Computed values

| formula | symmetry | functional | result |
|---|---|---|---|
| tetragonal Al$_{4}$IrNpSi$_{2}$ | P4/mmm, no. 123 | r²SCAN | volume 17.6 Å³ per atom |
| monoclinic PdRuY$_{4}$ | C2/c, no. 15 | r²SCAN | magnetic moment 0.05 μB per atom |